## tetragonal sodium thiophosphate (P-421c, tetragonal)
PBE results
E_form: -0.89 eV per atom

## TaNbSe8 (P422, tetragonal)
r2SCAN results
E_form: -0.58 eV per atom